r2SCAN+rVV10 run on TiW4Se10 in #164 finished: crystallographic density Dx = 8.304 g/cm3, ⟨dNN⟩ = 2.545 angstrom, a-axis length = 3.378 angstrom, c lattice constant = 31.83 angstrom, Ti-site bond length averaged over the 6 nearest neighbours = 2.518 angstrom
r²SCAN run on MnFe5Ni2 in Pmmm finished: crystallographic density Dx = 7.937 g/cm3, ⟨dNN⟩ = 2.463 angstrom, a-axis length = 4.030 angstrom, b-axis lattice constant = 4.094 angstrom, c lattice constant = 5.726 angstrom, Ni-site bond length averaged over the 14 nearest neighbours = 2.650 angstrom
r²SCAN run on Fe5CoNi6 in #71 finished: crystallographic density Dx = 8.633 g/cm3, ⟨dNN⟩ = 2.483 angstrom, a-axis length = 3.526 angstrom, b-axis lattice constant = 7.094 angstrom, c lattice constant = 10.62 angstrom, Ni-site bond length averaged over the 12 nearest neighbours = 2.501 angstrom
r²SCAN run on Mg5Y3 in I4/mmm finished: crystallographic density Dx = 3.076 g/cm3, ⟨dNN⟩ = 3.196 angstrom, a-axis length = 5.246 angstrom, c lattice constant = 15.23 angstrom, average distance from the Y site to its first coordination shell = 3.424 angstrom
PBEsol run on FePt6Cd in #123 finished: crystallographic density Dx = 18.49 g/cm3, ⟨dNN⟩ = 2.717 angstrom, a-axis length = 3.919 angstrom, c lattice constant = 7.826 angstrom, Cd-site bond length averaged over the 12 nearest neighbours = 2.818 angstrom
PBEsol run on Cd2Mg4S3Se3 in P3m1 finished: crystallographic density Dx = 3.629 g/cm3, ⟨dNN⟩ = 2.505 angstrom, a-axis length = 4.139 angstrom, c lattice constant = 20.21 angstrom, Mg-site bond length averaged over the 4 nearest neighbours = 2.512 angstrom
r²SCAN run on GeSnC in Imma finished: crystallographic density Dx = 5.552 g/cm3, ⟨dNN⟩ = 2.039 angstrom
r²SCAN run on ordered NaO4I0.5Br0.5 in #119 finished: crystallographic density Dx = 3.406 g/cm3, ⟨dNN⟩ = 1.808 angstrom, a-axis length = 5.756 angstrom, c lattice constant = 11.21 angstrom, average distance from the Na site to its first coordination shell = 2.858 angstrom